DFT results

Crystal  Symmetry  Theory  Result
Ag₂Te₃Se₄  C2/c  r2SCAN+rVV10  average Bader charge of Ag 0.28 e; average Bader charge of Te 0.35 e; average Bader charge of Se -0.40 e
Cs₂CdV₂O₆Cl₂  Cm  DFT (r2SCAN)  average Bader charge of Cs 0.90 e; average Bader charge of Cd 1.33 e; average Bader charge of V 2.24 e; average Bader charge of O -1.02 e; average Bader charge of Cl -0.73 e
Ca2Ir2Ga3  C2/m  DFT (r2SCAN)  average Bader charge of Ca 1.38 e; average Bader charge of Ir -1.56 e; average Bader charge of Ga 0.12 e
La4SnSb2Te  I-4m2  r2SCAN+rVV10  average Bader charge of La 1.55 e; average Bader charge of Sn -1.63 e; average Bader charge of Sb -1.62 e; average Bader charge of Te -1.34 e
Zr₁₂RhIn₃  P4/mmm  DFT (r2SCAN)  average Bader charge of Zr 0.56 e; average Bader charge of Rh -2.24 e; average Bader charge of In -1.48 e
Y2CuZn4Al3  P-4m2  DFT (r2SCAN)  average Bader charge of Y 1.65 e; average Bader charge of Cu -0.52 e; average Bader charge of Zn -1.29 e; average Bader charge of Al 0.79 e
V₄O₅F₇  P2₁  r2SCAN+U  average Bader charge of V 2.33 e; average Bader charge of O -0.88 e; average Bader charge of F -0.70 e
ordered Mg₀.₂Zn₀.₈Pt₃  P4/mmm  DFT (r2SCAN)  average Bader charge of Mg 1.66 e; average Bader charge of Pt -0.33 e; average Bader charge of Zn 0.81 e